DFT results

Task: estimate the HSE06 result for the (010) surface of AcLaS4 (Cm) (12.9 Å film).
Answer: avg. NN distance r_NN 2.599 Å, height difference between the highest and lowest nuclei in the film 10.48 Å and minimum nearest-neighbour distance 2.104 Å